Simulation summary

PBEsol predicts that Si: silicon with 1 B and 2 P added, and 2 Si removed, in charge state +1, structure 9ba8e2 has an energy relative to the initial configuration of -0.25 eV.